Simulation summary

DFT-r2SCAN gives Ag3P11 in Cm (-4.5% biaxial strain in the (001) plane) a hole effective mass (harmonic mean over directions) of 0.343 m_e and an average in-plane normal stress (+ tensile, − compressive) of -6.327 GPa.
DFT-HSE06 gives U4Te3O4 in I4/mmm a maximum site-projected spin moment of 1.934 Bohr magnetons.
DFT-PBEsol gives ZnPb2Sn3Te5Se in Cm a mean atomic volume of 31.2 A^3/atom.
WC gives LaInSeTe in R3m an electron effective mass of 0.87 m_e.